First-principles data

compound; space group; theory; K0 [GPa]
rhombohedral Hf3Ni3Bi3Sb; R3c, #161; r2SCAN+rVV10; 125
triclinic Ca2Bi2O5; P-1, #2; r2SCAN meta-GGA; 48
La4MgAl2SiO12; R-3; r2SCAN meta-GGA; 186
AgAl2SbTe2; I-4m2; r2SCAN+rVV10; 52
orthorhombic magnesium peroxide; Pnnm, #58; r2SCAN meta-GGA; 141
orthorhombic Rh5Si3; Pbam, #55; r2SCAN meta-GGA; 209
tetragonal Be3In2Te4; I-4m2, #119; r2SCAN meta-GGA; 47
rhombohedral YScN2; R-3m, #166; r2SCAN meta-GGA; 187
orthorhombic HfSnGeS4; Pnma, #62; r2SCAN+rVV10; 34
rhombohedral AgCuCo2O4; R-3m, #166; r2SCAN+U; 194
monoclinic nitrosonium hexafluorophosphate; P21, #4; r2SCAN+rVV10; 22
triclinic zinc arsenide; P-1, #2; r2SCAN meta-GGA; 60
cubic Mg6SiO8; Fm-3m, #225; r2SCAN meta-GGA; 159
monoclinic Cr3TcB8; Pm, #6; GGA-PBEsol; 307
tetragonal In4ON3; I-42m, #121; r2SCAN+rVV10; 130
tetragonal In2SbTe; P4/mmm, #123; r2SCAN+rVV10; 55
orthorhombic MgIn4ON4; Cmc21, #36; r2SCAN+rVV10; 135
monoclinic Li5Nb5Rh5Tl2In3; C2, #5; r2SCAN+rVV10; 152
tetragonal CrFeAl4; P4/mmm, #123; r2SCAN meta-GGA; 127
AgAl2Si2As5; P21; r2SCAN meta-GGA; 75
orthorhombic SrNiCo2O6; Cmcm, #63; r2SCAN+U; 127
tetragonal FeCo4Al3; P4/mmm, #123; r2SCAN meta-GGA; 192
tsumoite (bismuth monotelluride); -; r2SCAN+rVV10; 32
tetragonal Hf3Ir4Al; P4/mmm, #123; GGA-PBEsol; 231